DFT results

InGaZnO4 in a low-density amorphous state at 4.75 g/cm³, O atom (bonded to 1 In, 1 Ga and 1 Zn; 3.18 Å from the defect) at an O vacancy holding two H (charge 0; as two H on metals; the missing O was bonded to 2 In and 1 Ga; nearest metals Ga at 1.9 Å, In at 2.3 Å, In at 2.3 Å, In at 3.5 Å and Zn at 4.0 Å) by DFT-r2SCAN (remark: not checked against measurements; a learned potential made the glass; with the core hole its sign may differ) → initial-state O 1s binding-energy shift (relative to its element's mean in the defect-free film) -0.32 eV, initial-state O 1s binding-energy shift (relative to the same atom without the defect) -0.05 eV